DFT results

According to rev-vdW-DF2//r2SCAN+rVV10, the etch step *RuCl2 + *Cl → RuCl3(g) (the Ru is an adatom, and takes Cl from the terrace) on RuAl(110) with 1.0 chlorine atoms per square nanometre on the terrace (simulation cell with a 1.00 nm² cross-section parallel to the surface) (remark: not checked against measurements; its electronic state is in doubt; r2SCAN+rVV10's magnetism here may be an artefact; the open-shell product is less sure) has a reaction energy (to the separated products) of 5.43 eV, a desorption energy of the gaseous product of 4.80 eV and a desorption energy of the gaseous product (from its lowest adsorbed form found) of 4.95 eV.
At the r2SCAN level, carbon at the oxygen position in α-alumina (N↑ − N↓ equivalent to 1 μB at q = +3 and 0 μB at q = +2) (remark: it has rearranged away from the named sites; such barriers missed their lab check, and real ones can be far lower) shows a Marcus capture barrier (electron capture at charge +3) of 2.29 eV, a classical capture barrier from the configuration-coordinate curves (hole capture at charge +2) of 0.00 eV and a Marcus capture barrier (hole capture at charge +2) of 0.00 eV.
According to r2SCAN, a Zn atom (bonded to 4 O; to 5 O without the defect; 2.87 Å from the defect) at interstitial H (charge +1; as a hydroxyl; nearest metals Ga at 2.4 Å, Zn at 2.6 Å, Ga at 2.7 Å, Zn at 2.9 Å and Ga at 3.1 Å) in amorphous Ga-Zn oxide (Ga:Zn = 1:1) (remark: not checked against measurements; a learned potential made the glass; without the cell's charged background, about 0.2 eV higher per unit of positive charge; with the core hole its sign may differ) has an initial-state Zn 1s binding-energy shift (relative to its element's mean in the defect-free film) of -0.01 eV and an initial-state Zn 1s binding-energy shift (relative to the same atom without the defect) of 0.06 eV.
According to ωB97M-V//ωB97X-D3(BJ), the reactant-side complex (gas-phase oxidative addition, RhCl(CO) + SiHCl3 → RhH(SiCl3)Cl(CO)) (spin multiplicity 3) (remark: not checked against measurements) has an enthalpy at 298 K relative to the separated reactants of -43.2 kJ/mol.
According to HSE06 (relaxed in HSE06), the F_O defect in a-In-Zn-O (In/Zn = 1/5) (remark: a learned potential made the glass; not checked against measurements; the sites that gave a value needn't be typical; some of the neutral vacancies are shallow in r2SCAN, and may ionise in a larger cell) has a standard deviation over sites of the Fermi level, counted upwards from the conduction band minimum, at which the ion takes two electrons and parts into a neutral O vacancy and a distant ion (charge +1) of 0.28 eV.
According to rev-vdW-DF2//r2SCAN+rVV10, the reaction Al-O-H* + TiCl4 → Al-O-TiCl3* + HCl (next cycle's ligand exchange; following O-H* + AlMe3 → O-AlMe2* + CH4 and then O-AlMe2* + H2O → O-AlMe(OH)* + CH4 and then O-AlMe(OH)* + H2O → O-Al(OH)2* + CH4; the grafted Al is bonded to one O and one OH of the surface) on OH-terminated α-cristobalite SiO2(101) with 4.9 OH nm⁻² as single silanols (calculated in a cell of 1.63 square nanometers) (remark: not checked against measurements; the starting surface has a lower form) has an adsorption energy before reaction (negative if bound) of -0.97 eV, a reaction energy (from the separated reactants to the separated products) of -0.50 eV, a reaction energy (from the separated reactants to the adsorbed products, before desorption) of -0.69 eV and a desorption energy of the gaseous product of 0.19 eV.
At the PBEsol ΔSCF on r2SCAN+rVV10 geometries level, a Mo atom (in Cl2MoO; bonded to O and 2 Cl, and to 3 Si and 2 Co of the surface) of reacted MoOCl4 (split into Cl2MoO (on Co and Si), Cl (on Si) and Cl (on Co and Si)) on clean Si-Co-Si trilayer-terminated CoSi2(111) (surface coverage 0.91 nm⁻²) (remark: its lab check passed, but had no case like this; its calibration, in a metal, may not carry over; other products may be lower; less sure for a transition metal in a compound) shows a core-level Mo 3d5/2 binding energy (from the Fermi level, calibrated to one measured line) of 228.33 eV.
According to r2SCAN+rVV10, Mg-V co-doped h-BN-like AlN (8.33% Mg, 4.17% V of cation sites), constrained to be planar (zero stress, one Al42Mg4V2N48 special quasirandom structure (SQS)) (remark: not checked against measurements) has an energy relative to the wurtzite phase of 165.6 meV per formula unit.
According to RPBE, Pd diffusion along the coincidence interface of Ir(111) with Ti-terminated TiN(111) (matched at 16:13 surface cells, rotated by 13.9°, TiN strained by 0.8% and 0.8%) (remark: the same calculation in r2SCAN missed its lab check; an idealized interface) has an energy of the substitutional Pd above the most stable state of Pd there of 0.00 eV.
At the HSE06 level, lithium at an interstitial site next to zinc at the gallium position in β-gallium oxide (C2/m) (charge +2, spin 1, on the Ga site with 4 O at a mean 1.84 Å, about Cs symmetry, nucleus: O with 1 Li at 1.89 Å and 2 Ga at 1.89 to 2.02 Å, with the most spin, mean of 2 alike) shows a net p spin on the atom (in its PAW sphere) of 0.636 electrons.
At the r2SCAN+rVV10 level, the reaction Si-CH3 + CH3OH → Si-OCH3 + CH4 of one molecule with one Si-CH3 bond in OSG network (SiCOH) of composition Si22C22O33H66 with as many CH3 groups as silicon atoms (attack at the Si of one SiO3C1 unit, 1.84 Å bond taken as typical, leaving C attached to 3 H and 1 Si at 110°, 111° and 112° to this bond) (remark: not checked against measurements; the glass is a bond-switching model) shows an energy of the molecule beside the bond before it reacts (relative to the free gas and the empty glass) of -0.08 eV.
According to r2SCAN molecular dynamics, the recoil ejection of HfBr from the surface of a-HfO2 with OH at 6.7 per nm², then bromine-substituted (Br for OH, 0.8 per nm²) (entire HfBr fragment knocked perpendicularly away from the surface, initially held by 6 Hf–O bonds with its Hf atom 2.37 Å lower than the highest atom, lateral cell area 1.19 nm², 0 K) (remark: not checked against measurements; a learned potential made the glass) has an outward kinetic energy left to the HfBr(OH)4 once it has escaped (estimated after a recoil of 15.88 eV) of 0.69 eV, an outward kinetic energy left to the HfBr(OH)4 once it has escaped (estimated after a recoil of 17.77 eV) of 3.18 eV and an outward kinetic energy left to the HfBr(OH)4 once it has escaped (estimated after a recoil of 29.61 eV) of 13.58 eV.